Computed values

[RPBE] LuNiGa2 (Cmcm), (010) surface: DFT (RPBE) adsorption energy for O* = -1.47 eV, *CO adsorption energy ΔE from RPBE = -1.01 eV, O adsorption energy minus CO adsorption energy (RPBE) = -0.46 eV
[RPBE] (210) CeAuZn surface (Pnma): DFT (RPBE) adsorption energy for O* = -1.99 eV
[RPBE] MnPtZn2 (Pmmn), (001) surface: DFT (RPBE) adsorption energy for O* = -0.032 eV
[RPBE] Laves phase Mg₂Cu₃Si: DFT (RPBE) adsorption energy for O* = -0.73 eV, *CO adsorption energy ΔE from RPBE = -0.64 eV, O adsorption energy minus CO adsorption energy (RPBE) = -0.09 eV